Calculated properties

crystal  space group  theory  degree of cancellation of the positive thermal expansivity contribution by negative-γ phonon modes at T = 300 K (r2SCAN meta-GGA) [%]
Li4AgF5  R-3m, no. 166  r2SCAN  0.00